DFT results

Compound  Space group  System  Functional  Remark  Result
ordered crystalline InGaZnO₄  P2/m  diffusion of interstitial K, charge state +1  HSE06  r2SCAN's barrier changed by -0.36 eV from the smaller supercell to the larger, so it may not be converged in the cell's size; In r2SCAN a form with the displaced host atom further from the guest, or the host further rearranged, lies up to 0.2 eV below the lowest compact form  migration energy barrier along the [0 1 0] direction 1.00 eV
monoclinic HfO₂  -  diffusion of interstitial P, charge state +5  RPA+ on r²SCAN's orbitals  this method missed its lab check  Em in the (1 0 0) plane 2.48 eV
ordered zinc-blende Si₀.₅Ge₀.₅  -  diffusion of interstitial Mn, charge state 0, unpaired electrons: 3  RPA+ on r²SCAN's orbitals  -  Em (3D) 0.58 eV
corundum Al₂O₃  -  diffusion of interstitial H, charge state +1  CCSD(T) embedded in RPA+  this method missed its lab check  Em (3D) 0.90 eV
zinc-blende BN  -  diffusion of interstitial S, charge state +2, unpaired electrons: 2  RPA+ on HSE06's orbitals  If the spin changes on the way, to 0 unpaired electrons, the barrier in r2SCAN could be as low as 4.10 eV; If the spin changes on the way, to 0 unpaired electrons, the barrier in HSE06 could be as low as 4.08 eV; The program warned of lost_moment; this method missed its lab check  Em (3D) 4.85 eV
Ba₂Ag₂NiO₂Se₂  I4/mmm  Ag vacancy diffusion, ion charge: 1, path: the easiest  r²SCAN on a learned potential's paths  -  migration energy barrier 0.14 eV
bixbyite In₂O₃  -  diffusion of interstitial vanadium, charge state +5  HSE06  this method missed its lab check  Em (3D) 1.62 eV
ZnO  -  Zn vacancy diffusion, charge state -2  HSE06  not checked against measurements  activation energy for one nearest-neighbor hop (3.21 Å) 1.04 eV